Simulation summary

With r²SCAN+rVV10, we obtain for an isolated MgO(100) slab of 8 cation planes built from the B1 (Fm-3m) phase (2×2 cell, with 2 H2O taken up on each face per 35 Å² cell) (remark: not checked against measurements) a tensile surface stress along the 5.92 Å in-plane lattice vector (compression negative) of 2.70 N/m, an in-plane surface stress normal to the 5.92 Å lattice vector (positive = tensile) of 2.23 N/m and a surface shear stress magnitude along the 5.92 Å cell vector of 0.00 N/m.